Computed values

r2SCAN+rVV10 gives a hydrogen ion (proton) bound to O at the 180° ferroelectric domain wall on (110) in polar orthorhombic (Pca2₁) Hf₀.₅Zr₀.₅O₂ (tetragonal-reversing, in-register wall, planar cation ordering alternating along c, q=+1, defect at (0.25, 0.75, 0.25) in non-polar parent coordinates, O(3-fold) site, wall area per defect 74 Å², cross-plane O path for wall motion) (remark: not checked against measurements; depends on the cell's width; uncorrected for its images' field, which can attract the wall) a ΔE‡ of the domain-wall step through the defect, easier direction of 0.172 eV, a barrier to the wall stepping through the defect in the less favourable direction of 0.261 eV, a largest overall uphill energy for the domain wall to get past the defect, easier of the two directions of 0.393 eV and a highest overall energy barrier for domain-wall motion past the defect in the harder direction of 0.393 eV.